According to r2SCAN+U+rVV10, Li13Cr5O18 [P-1] has a ΔH_f of -2.14 eV/atom.
At the DFT-r2SCAN level, Ac2MnMoO6 [P21/c] shows a ΔH_f of -2.90 eV/atom.
According to r2SCAN+rVV10, WCoB [P-62m] has a ΔH_f of -0.29 eV/atom.
According to r2SCAN+rVV10, Ca2ThI6 [P21/m] has a ΔH_f of -1.61 eV/atom.
According to DFT-PBE, Ruddlesden-Popper Sr2ZrO4 has a ΔH_f of -3.10 eV/atom.
According to r2SCAN+U, Ca2VO4 [P-1] has a ΔH_f of -3.03 eV/atom.
At the DFT-r2SCAN level, Na2LiAlH6 [P21/c] shows a ΔH_f of -0.30 eV/atom.
At the DFT-r2SCAN level, YFe2S4 [P-1] shows a ΔH_f of -1.12 eV/atom.
According to r2SCAN+U, LiMnVO5 [C2] has a ΔH_f of -2.16 eV/atom.
According to DFT-r2SCAN, O3-NaRhO2 [R-3m] has a ΔH_f of -1.35 eV/atom.
According to DFT-r2SCAN, LiLu2Pt3 [P63/mmc] has a ΔH_f of -1.12 eV/atom.
At the DFT-r2SCAN level, AgRhP2S6 [P-31c] shows a ΔH_f of -0.35 eV/atom.
At the DFT-r2SCAN level, UO3 [P2/m] shows a ΔH_f of -3.21 eV/atom. In the lab, UO3 (phase not stated) shows a formation enthalpy of -302 kcal/mol, or -3.27 eV/atom (298 K).
At the DFT-r2SCAN level, Na2PdHg [F-43m] shows a ΔH_f of -0.20 eV/atom.
According to DFT-PBE, TmFe2Si2 [I4/mmm] has a ΔH_f of -0.68 eV/atom.
At the r2SCAN+rVV10 level, Hg6B8O15 [P2/c] shows a ΔH_f of -1.87 eV/atom.